| Crystal | Space group | Theory | Result |
|---|---|---|---|
| TiMnRh2 | Fm-3m | DFT (r2SCAN) | formation energy -0.76 eV/atom |
| TlBaI3 | R-3 | r2SCAN+rVV10 | formation energy -1.46 eV/atom |
| tetragonal Li2PbGeSe4 | No. 121 | DFT (r2SCAN) | volume 24.0 Å³ per atom |
| monoclinic nickel hafnium sulfide NiHf4S8 | No. 12 | DFT (r2SCAN) | minimum nickel–sulfur bond distance d_min 2.47 angstrom; minimum hafnium–sulfur bond distance d_min 2.50 angstrom |